Computed values

r²SCAN+rVV10 run on AuTh4Se3 (#139) finished: magnetization M = 0.0 Bohr magnetons per atom
DFT-r2SCAN run on Sc3Rh4Cu (#123) finished: magnetization M = 0.0 Bohr magnetons per atom
r²SCAN+U run on Ba5Y8Mn4O21 (#87) finished: magnetization M = 0.0 Bohr magnetons per atom
DFT-r2SCAN run on Pd (Fm-3m) finished: magnetization M = 0.4 Bohr magnetons per atom